When ordered PbCdS1.5Te0.5 [Cm] (+1.6% strain along [010], no Poisson relaxation) is calculated with PBEsol (remark: doubtful: this method may have relaxed the cell to another structure than the given one; without LO-TO splitting), the highest-frequency Γ mode without LO–TO splitting is 224 cm-1.
When B2 CoAl [Pm-3m] (+1% biaxial strain in the (111) plane) is calculated with LDA (remark: without LO-TO splitting), the highest-frequency Γ mode without LO–TO splitting is 356 cm-1.